First-principles data

formula & symmetry & case & theory & remark & axial stress under uniaxial loading (tensile positive) [GPa] \\
\hline
L12 AuCu3 & Pm-3m & +3% uniaxial strain along [001] & DFT (LDA) & doubtful & 3.479 \\